Calculated properties

At the DFT-r2SCAN level, Si at the Σ5 (210)[001] symmetric tilt grain boundary in fcc Ir (substituting on the most open Ir site, one solute atom per 0.83 nm²) (remark: this method missed its lab check) shows a solute binding energy relative to a substitutional site in bulk Ir, negative if bound of 0.28 eV.
According to RPBE, Co at the coincidence interface of Ir(111) with N-terminated TiN(111) (one solute atom per 1.02 nm², matched at 16:13 surface cells, rotated by 13.9°, TiN strained by 0.8% and 0.8%) (remark: not checked against measurements; an idealized interface, with no sites tried inside the TiN) has an impurity segregation energy from substitutional solution in bulk iridium, energetically most favourable site (negative if bound) of -0.40 eV.